Calculated properties

Calculations on one impact of a neutral 25 eV H atom on monolayer MoS<sub>2</sub> (incident along the normal, on a line that passes 1.44 Å from S at the top and 1.89 Å from S at the top, slab at 0 K) with r2SCAN molecular dynamics (remark: one trajectory, not a mean) yield a projectile–Mo d<sub>min</sub> over the whole run of 1.45 Å, a projectile–S d<sub>min</sub> over the whole run of 1.42 Å, a maximum E<sub>recoil</sub> over all S atoms of the slab of 0.01 eV and a maximum E<sub>recoil</sub> over all Mo atoms of the slab of 0.01 eV.